Simulation summary

an O vacancy holding one H in amorphous In-Sn-Zn oxide (In:Sn:Zn = 4:1:1), charge +1, with H bonded to Sn at 2.01 Å, In at 2.10 Å, Sn at 2.18 Å, and 2.59 Å from the nearest O by r2SCAN (remark: a learned potential made the glass; this method's wavenumbers just missed their lab check) => frequency of the highest harmonic H mode 1115 cm-1, q_Bader(H) -0.50 e
interstitial H in amorphous In-W-Zn oxide (In:W:Zn = 3:1:2), charge -1, with H bonded to In at 1.73 Å, In at 2.43 Å, and 2.47 Å from the nearest O by r2SCAN (remark: a learned potential made the glass; this method's wavenumbers just missed their lab check) => frequency of the highest harmonic H mode 1801 cm-1, q_Bader(H) -0.39 e
interstitial hydrogen in amorphous indium tin zinc oxide (In:Sn:Zn = 1:1:1), total charge -1, r(H–Zn) = 1.76 Å, r(H–In) = 1.83 and 2.45 Å, r_min(H···O) = 2.45 Å by r2SCAN (remark: a learned potential made the glass; this method's wavenumbers just missed their lab check) => frequency of the highest harmonic H mode 1710 cm-1, q_Bader(H) -0.47 e